Simulation summary

With r2SCAN+rVV10, we obtain for CrIrTe (space group Amm2) a net spin moment μ<sub>S</sub> from a spin-orbit calculation of 0.29 μB per formula unit.